DFT results

| Crystal | Space group | System | Functional | Remark | Result |
|---|---|---|---|---|---|
| P4̅m2 InAlP2 with Si at 6.8×10²⁰ cm⁻³ on 3.12% of P sites | - | ordered-alloy model without spin-orbit coupling, periodic arrangement of neutral dopant atoms, undoped bulk r2SCAN cell dimensions | LAK on r2SCAN geometries | not checked against measurements; one dopant per cell can't show mixed charge states | number of free carriers per dopant in the host's bands 0.00 |
| wurtzite gallium nitride | P6_3mc | Li–Li defect pair (Li_i–Li_Ga), charge -1, atom: Li with 4 N at 1.85 to 2.23 Å and 1 Li at 1.92 Å, part of the defect | r2SCAN ΔSCF | such values missed their lab check, which had only other elements | core-level Li 1s binding-energy shift (relative to Li on Ga's site at charge -2) 1.12 eV; initial-state part of the Li 1s shift (relative to Li on Ga's site at charge -2) 1.27 eV; final-state (screening) part of the Li 1s shift (relative to Li on Ga's site at charge -2) -0.15 eV |
| zinc-blende boron phosphide | F-43m | Cl at the P position (Cl_P) | r2SCAN with HSE06 band edges | unreliable, as a larger cell changes the relaxation energy greatly | relaxation energy (electron capture at charge +2) 0.23 eV |
| reaction Sc(CH3NC(CH3)NCH2)Cp2* → ScCp2* + CH3NC(CH3)NCH2* on Sc/Si-terminated ScSi(010) (axes c < a < b) | - | - | harmonic transition-state theory on r2SCAN+rVV10//rev-vdW-DF2 | the same calculation in rev-vdW-DF2 missed its lab check on barriers; only an estimate, as no saddle converged | log10 of the backward rate constant in s⁻¹ (300 °C, per site at unit coverages) 4.7 |